compound	space group	system	functional	remark	result
Ta atom inserted into amorphous Al$_{2}$O$_{3}$	-	q = +3, ensemble mean over amorphous models, lowest-energy site in each	DFT (r2SCAN)	this method missed its lab check; a learned potential made the glass	first-neighbour distance of the Ta atom 1.93 Å
ordered Ga$_{0.125}$Al$_{0.875}$N	Cm, monoclinic	erbium substituting for aluminum, chemically ordered alloy, 2a site, 4 N neighbors, mean bond length 1.90 Å	r2SCAN with HSE06 band edges + a polaron self-interaction correction	such peaks were too low in GaN	peak photon energy emitted if electron capture by the +1 charge state is radiative 4.23 eV
bilayer of α-In2Se3-type Al2Te3 (fourfold side down) in AbBcA CbBaC stacking	-	site order: bottom to top, uppercase = anion	HSE06-D3(BJ) on r2SCAN+rVV10 geometries	not checked against measurements; rough, as the gap is nearly or fully closed	electrostatic potential step Δφ across the slab (vacuum above minus below) -2832.3 mV
copper	Fm$\bar{3}$m, cubic	Ru-Ti complex formed by replacing two Cu atoms with one Ru and one Ti, 108-site supercell, pair separation 3.61 Å, lattice-site separation 3.57 Å, 4 common host neighbors	DFT (r2SCAN)	-	change in relaxation volume upon pair formation 0.0 Å3; greatest distance moved by a host atom 0.05 Å; Bader charge on Ru -0.25 e; nearest Ru–Cu separation 2.55 Å; distance of the ruthenium atom from its nominal lattice position 0.02 Å; Bader charge on Ti 1.40 e
α-gallium sesquioxide	-	indium substituting for gallium, charge state q = 0	HSE06 (partly with r2SCAN force constants) + T-matrix	not checked against measurements	minimum resonant phonon-scattering frequency, sharp or broad, from the phase shifts δ(ω) 4.1 THz
AlH3(N(CH3)3) adsorbed on Al-terminated RuAl(100) precovered with 1.9 chd per nm²	-	1.61 nm² cell, chd: 1,3-cyclohexadiene	rev-vdW-DF2	this method missed its lab check on clean surfaces	E$_{ads}$ (negative if bound) -2.29 eV
interstitial Au in a-SiCN:H with 39 at.% H	-	+3 charge state, Fermi level at the middle of the gap, averaged over supercells using the most stable site in each	DD-PBE0 on r2SCAN geometries	not checked against measurements; the glass is a bond-switching model; charge or spin leaves the guest in some cells; this method may prefer other sites	solution energy relative to a free gold atom 4.00 eV
the reactant complex of the gas-phase ligand exchange ZnCl2 + SiH2I2 → ZnClI + SiH2ClI	-	singlet	r2SCAN-D4//ωB97X-D3(BJ)	not checked against measurements	enthalpy relative to the separated reactants at 298 K -28.9 kJ/mol
V_O–NH complex near the a-SiO$_{2}$/β-Ga$_{2}$O$_{3}$($\bar{2}$01) interface	-	1.0 Å deep, β-Ga$_{2}$O$_{3}$ side of interface 1	DFT (r2SCAN)	one site in one model; not checked against measurements	binding energy with respect to a gas-phase NH radical, positive when bound, with charge q = 0 before and after 5.71 eV; binding energy (positive if bound) relative to a free NH radical (Fermi level at mid-gap of β-Ga2O3) 5.65 eV; binding energy (positive if bound) relative to a free NH radical (Fermi level at the CBM of β-Ga2O3) 5.71 eV
titanium monoaluminide	P4/mmm, tetragonal	L10 phase, relaxed shear along [1$\bar{1}$0] on the (111) plane	DFT-PBEsol	not checked against measurements	engineering shear strain γ at the ideal shear strength 21 %
amorphous In-Ga-O with In:Ga = 1:2	-	In atom (with a share of the trapped electrons; neighbours O at 2.11, 2.13, 2.15, 2.56 and 2.64 Å; nearest metal Ga at 2.71 Å; 1.66 Å from the defect) at an O vacancy (charge 0; the missing O was bonded to 1 In and 2 Ga; nearest metals Ga at 1.6 Å, In at 1.7 Å, Ga at 1.9 Å, Ga at 3.0 Å and Ga at 3.4 Å)	DFT (r2SCAN)	a learned potential made the glass	Δn$_{s}$ in the atomic sphere relative to the same atom without the defect 0.10
magnesium aluminium oxide spinel	Fd$\bar{3}$m, cubic	argon interstitial defect, optimal growth conditions for doping, Ar at 0 eV on a chemical-potential scale where the pure element is 0	r2SCAN with HSE06 band edges	a lower state may be missing; not checked against measurements	defect formation energy at the valence band maximum (q = +2) 3.58 eV; defect formation energy at the valence band maximum (q = +1) 6.02 eV
(101) surface of α-cristobalite SiO$_{2}$ with 4.9 Q³ silanols per nm²	-	reaction O-GeMe3* + H → O-GeMe2* + CH4 (ligand's removal by a hydrogen atom; following O-H* + GeMe4 → O-GeMe3* + CH4; the grafted Ge is bonded to one O of the surface), simulation box cross-sectional area: 1.63 nm2	HSE06-D3(BJ)//r2SCAN+rVV10 with a CCSD(T) cluster correction	not checked against measurements	activation energy E$_{a}$ measured from the adsorbed state 0.87 eV; E(TS) − E(separated reactants) 0.87 eV; reverse activation energy relative to the adsorbed products 2.10 eV; overall energy barrier including desorption (largest rise from any state to a subsequent one) 0.87 eV
silicon and tin co-doped HfO$_{2}$, antipolar orthorhombic phase (Pbca), at 6.25% and 6.25% of cation sites, respectively	-	no applied stress, one SQS realization with cell contents Hf$_{28}$Si$_{2}$Sn$_{2}$O$_{64}$	DFT-PBEsol	not checked against measurements; the polar phase is strongly distorted	energy relative to the polar o-phase (Pca2_1) 19.8 meV per formula unit
water-induced Ge–O bond scission in aqueous Ge(OH)$_{3}$-OGe(OH)$_{3}$ (a molecular model of GeO$_{2}$)	-	no additional explicit H2O molecules, 1 mol/L etchant, direct route without an adduct	LC-ωPBE-D3(BJ)/SMD//B3LYP-D4	this method missed its lab check	Gibbs free energy of the reactant complex relative to the separated reactants at 25 °C 9.3 kJ/mol; ΔG$_{TS}$ (relative to separated reactants, Ge-O formation, Ge-O cleavage, H transfer, T = 25 °C) 108.0 kJ/mol; Gibbs free energy of the product complex relative to the separated reactants at 25 °C 17.5 kJ/mol
one CH$_{4}$ molecule on free-standing monolayer h-BN with a 13-atom hole (the three rings about one B) whose 9 rim atoms each carry one H	-	in its physisorption well on the way in	HSE06-D3(BJ) on r2SCAN+rVV10 geometries	-	computed Γ–Γ electronic gap with 92 membrane atoms per supercell 5.68 eV